HSE06 on r2SCAN geometries run on amorphous InGaZnO4 of low density (5.24 g/cm³), O atom (bonded to 1 In, 1 Ga and 1 Zn; 2.26 Å from the defect) at interstitial H (charge -1; as H on metal; nearest metals Ga at 1.6 Å, Ga at 1.8 Å, Ga at 2.6 Å, Zn at 2.7 Å and Zn at 3.4 Å) (remark: such values missed their lab check; a learned potential made the glass; usually not the lowest form at this charge) finished: C_Q (e²qQ/h) of ¹⁷O = 5.19 MHz
LAK on r2SCAN geometries run on amorphous 3:1:2 indium-gallium-zinc oxide, O atom (bonded to 4 In; 3.47 Å from the defect) at an O vacancy holding two H (charge +2; as one H on metal and a hydroxyl; the missing O was bonded to 1 In, 1 Ga and 2 Zn; nearest metals Zn at 1.7 Å, Ga at 2.0 Å, Zn at 2.1 Å, In at 3.0 Å and Ga at 3.4 Å) (remark: such values missed their lab check; a learned potential made the glass; includes a lasting rearrangement of the glass) finished: C_Q (e²qQ/h) of ¹⁷O = 2.23 MHz
LAK on r2SCAN geometries run on amorphous 1:1:2 indium-gallium-zinc oxide, O atom (bonded to 2 In and 2 Zn; 3.91 Å from the defect) at an O vacancy holding two H (charge 0; as two H on metals; the missing O was bonded to 1 In, 1 Ga and 2 Zn; nearest metals In at 1.9 Å, Zn at 2.4 Å, Zn at 2.4 Å, Ga at 2.7 Å and Zn at 3.4 Å) (remark: such values missed their lab check; a learned potential made the glass; includes a lasting rearrangement of the glass) finished: C_Q (e²qQ/h) of ¹⁷O = -2.91 MHz
LAK on r2SCAN geometries run on amorphous In-Zn-O with In:Zn = 1:5, O atom (bonded to 2 In and 1 Zn; 3.14 Å from the defect) at an O vacancy holding two H (charge +2; as one H on metal and a hydroxyl; the missing O was bonded to 3 In; nearest metals In at 2.1 Å, In at 2.2 Å, In at 2.9 Å, Zn at 3.5 Å and In at 3.6 Å) (remark: such values missed their lab check; a learned potential made the glass) finished: C_Q (e²qQ/h) of ¹⁷O = 4.85 MHz
HSE06 on r2SCAN geometries run on amorphous Ga2O3, O atom (bonded to 3 Ga; 3.63 Å from the defect) at an O vacancy (charge 0; the missing O was bonded to 3 Ga; nearest metals Ga at 1.7 Å, Ga at 1.9 Å, Ga at 3.1 Å, Ga at 3.2 Å and Ga at 3.7 Å) (remark: such values missed their lab check; a learned potential made the glass; includes a lasting rearrangement of the glass) finished: C_Q (e²qQ/h) of ¹⁷O = 6.15 MHz
r2SCAN with semicore states run on amorphous 2:1:1 indium-gallium-zinc oxide, O atom (bonded to 2 In and 1 Zn at 1.94 to 2.18 Å), defect-free, quenched sample 5 (remark: such values missed their lab check; a learned potential made the glass; the sign means little, as η is near 1) finished: C_Q (e²qQ/h) of ¹⁷O = 5.15 MHz
LAK on r2SCAN geometries run on amorphous In-Ga-Zn oxide (In:Ga:Zn = 1:3:2), O atom (bonded to 3 Ga and 1 Zn at 1.88 to 2.13 Å), defect-free, quenched sample 4 (remark: such values missed their lab check; a learned potential made the glass) finished: C_Q (e²qQ/h) of ¹⁷O = 3.42 MHz
LAK on r2SCAN geometries run on amorphous In-Ga-Zn oxide (In:Ga:Zn = 1:1:4), O atom (bonded to 1 In, 1 Ga and 2 Zn; 3.65 Å from the defect) at an O vacancy (charge +2; the missing O was bonded to 1 In and 3 Zn; nearest metals Zn at 2.4 Å, Zn at 2.4 Å, Zn at 2.4 Å, In at 2.6 Å and Zn at 3.1 Å) (remark: such values missed their lab check; a learned potential made the glass; includes a lasting rearrangement of the glass) finished: C_Q (e²qQ/h) of ¹⁷O = -1.11 MHz